one Co atom inserted into an a-C:H network containing 36% hydrogen, charge 0, mean over cells | DD-PBE0 on r2SCAN geometries (remark: not checked against measurements; the glass is a bond-switching model; charge or spin leaves the guest in some cells; the glass settles at the lowest site, which raises the barrier; a lower path may be missing) | barrier to migrate 10 Å from its lowest site 2.59 eV
an extra La atom in amorphous SiO2 of low density, charge +1, mean over cells | HSE06 on r2SCAN geometries (remark: not checked against measurements; the glass is a bond-switching model; a lower path may be missing; charge or spin leaves the guest in some cells) | barrier to migrate 10 Å from its lowest site 2.88 eV